Calculated properties

Task: estimate the r2SCAN result for orthorhombic GaRu₃Ta₂ (Cmmm).
Answer: Im ε_inter at ħω = 3 eV 30 and Im ε_inter at ħω = 5 eV 15

Task: estimate the HSE06 result for triclinic C₁₆H₁₂Br₂F₂S₂ (P1̄).
Answer: computed minimum direct band gap 3.96 eV and computed fundamental gap including spin–orbit effects 3.96 eV

Q: What does HSE06 give for Li2ZnGeF6 (R3)?
A: The computed minimum direct band gap is 5.48 eV and the computed fundamental gap including spin–orbit effects is 5.26 eV.

Q: What does HSE06 give for CrSnO2 (P63/mmc)?
A: The largest magnitude of the magnetisation integrated over one Cr-centred atomic sphere is 2.52 μ_B.

Q: What does r2SCAN+rVV10 give for KCeAgS3 (Cmcm)?
A: The a-axis hole mass mh,a is 1.3 mₑ, the hole mass parallel to the c-axis is 2.7 mₑ and the mh* (∥ b) is 6.5 mₑ.

Q: What does r2SCAN+rVV10 give for monoclinic C₁₀H₁₆CoN₂O₄S₄ (P2₁/c)?
A: The mh* (∥ b) is 5.0 mₑ and the hole mass 9° off the c-axis is 22 mₑ.

Q: What does r2SCAN+rVV10 give for rhombohedral Bi₃SnAu₃ (R3̄)?
A: The real part ε1 of the complex permittivity for 633 nm light is -13 and the ε2 at 633 nm is 29.

Q: What does r2SCAN give for orthorhombic GaCu₅La₂ (Cmcm)?
A: The average La Bader charge is 1.44 e, the average Cu Bader charge is -0.43 e and the average Ga Bader charge is -0.75 e.

Q: What does r2SCAN+U give for triclinic Cs₂Cu₂P₆O₁₈·8H₂O (P1̄)?
A: The ΘCW is -0.84 K.

Q: What does r2SCAN give for tetragonal Ga₂Pt₄Ba (P4₂/mnm)?
A: The shortest Pt–Ga distance is 2.57 angstrom and the shortest Ba–Ga distance is 3.09 angstrom.

Q: What does r2SCAN+rVV10 give for monoclinic ZrNaRbS₃ (C2/c)?
A: The average volume per atom is 27 Å³/atom.

Task: estimate the r2SCAN result for tetragonal Al₄Cr₂Zr (I4/mmm).
Answer: heat of formation -0.3 eV/atom

Task: estimate the HSE06 result for rhombohedral In₇Se₁₀ (R32).
Answer: computed Eg 2.0 eV

Q: What does r2SCAN give for rhombohedral VNbC₂ (R3̄m)?
A: The G is 214 GPa, the elastic modulus is 512 GPa, the Poisson ratio (ν) is 0.20, the calculated density is 6.88 g/cm^3, the incompressibility K is 283 GPa and the universal elastic anisotropy (AU) is 0.06.

Q: What does r2SCAN give for rhombohedral Al₃NiZr₂ (R3̄m)?
A: The average Bader volume of Zr is 16.4 Å³, the average Bader volume of Ni is 21.0 Å³ and the average Bader volume of Al is 15.3 Å³.

Q: What does r2SCAN give for tetragonal IrNi₃La₂Sb₄ (P4̄m2)?
A: The ħω_p (intraband, unscreened) is 3.40 eV, the smallest eigenvalue of the unscreened plasma frequency tensor is 2.89 eV, the first (lowest) plasmon energy is 15.04 eV, the solar-weighted absorptance of an optically thick sample is 46 %, the visible light transmittance of a 10 nm film is 30 % and the hyperbolic window width is 0.00 eV.

Task: estimate the r2SCAN result for monoclinic ScMg₂Se₃ (C2/m).
Answer: heat of formation -1.5 eV/atom

Q: What does r2SCAN give for orthorhombic calcium thiosilicate (Fddd)?
A: The average Ca Bader charge is 1.55 e, the average Si Bader charge is 2.72 e and the average S Bader charge is -1.46 e.

Task: estimate the r2SCAN+U result for orthorhombic MoLiSb₂O₈ (Cmmm).
Answer: total magnetic moment per atom 0.0 μB/atom

Q: What does r2SCAN give for LaAg4Ga8 (I4/mmm)?
A: The Im ε_inter at ħω = 0.5 eV is 129, the Im ε_inter at ħω = 0.75 eV is 78, the Im ε_inter at ħω = 1 eV is 73, the Im ε_inter at ħω = 1.25 eV is 52, the Im ε_inter at ħω = 1.5 eV is 40 and the Im ε_inter at ħω = 2 eV is 25.

Q: What does r2SCAN give for tetragonal CuIrYSi₂ (I4̄m2)?
A: The L* is 74, the redness (a*) is 2, the colour coordinate b* is 7 and the CIELAB chroma is 7.

Task: estimate the r2SCAN result for orthorhombic Au₄Hf (Pnma).
Answer: electronic DOS at the Fermi energy 0.31 per eV per atom

Task: estimate the r2SCAN result for triclinic Sn₄AlAu₅ (P1̄).
Answer: Sn 5p orbital occupancy per atom 2.5 and occupied Sn 5p band centre relative to EF -3.57 eV

Task: estimate the r2SCAN+rVV10 result for orthorhombic Ba₃Li₄Sb₄ (Immm).
Answer: N(EF) including spin-orbit coupling 0.08 per eV per atom